DFT results

## Ba5Sb4(100) with a BaZrO3(100) overlayer
r2SCAN+rVV10 with HSE06 band edges results
valence offset (film less substrate): -3.59 eV
conduction offset (film less substrate): 0.379 eV

## Ge(111) with a SiO2(001) [I-42d] overlayer
r2SCAN+rVV10 with HSE06 band edges results
valence offset (film less substrate): -4.14 eV
conduction offset (film less substrate): 3.02 eV